[r2SCAN] Mo (Im-3m, no. 229), F-O complex (off-center substitutional F at the Mo site, interstitial O), 108-atom host supercell, solutes separated by 2.58 Å, no host atom adjacent to both, 4 molybdenum atoms around F and 5 around O: shortest O-Mo distance = 1.94 Å